We ran r2SCAN on AlGa2P3 in I-4m2 ((001) biaxial strain, ε = +0.75%) (remark: without LO-TO splitting) and found that its highest zone-center phonon is 448 cm-1.

When CuGeP2 in I-42d ((001) biaxial strain, ε = +1%) is calculated with r2SCAN (remark: without LO-TO splitting), the highest zone-center phonon is 360 cm-1.